First-principles data

free-standing (-101) slab of monoclinic (P21/c) HfO<sub>2</sub> with 8 cation layers, surface loading of 1 HCl for every 35 Å² of each face by PBEsol on r2SCAN+rVV10 geometries (remark: not checked against measurements; sensitive to the arrangement of H) -> magnitude of the vacuum-level step across the film 0.01 eV